First-principles data

Formula  Space group  System  Functional  Remark  Result
AlMo2Ti  F-43m, No. 216  point defect Ga_Al, sublattice concentration 1/16  r²SCAN+rVV10  -  density of states within about 0.4 eV of the Fermi level 0.856 states/eV per atom
CoFeTe4  P2/m, No. 10  -  rVV10  -  volume 24.2 Å³/atom
Nb2Fe  I4/mcm  (100) surface, 12.0 Å film  LDA  -  density of states within about 0.2 eV of the Fermi level 1.165 states/eV per atom
Zr2HfSrN4  R3m, No. 160  point defect Pb_Zr (site 2 of 2), sublattice concentration 1/8  PBEsol  doubtful  density of states within about 0.4 eV of the Fermi level 0.256 states/eV per atom